r2SCAN run on Al (Fm-3m), in tension along [211], other stresses relaxed (remark: not checked against measurements; in r2SCAN an instability sets in before the peak) finished: engineering strain corresponding to the ideal tensile strength = 17.5 %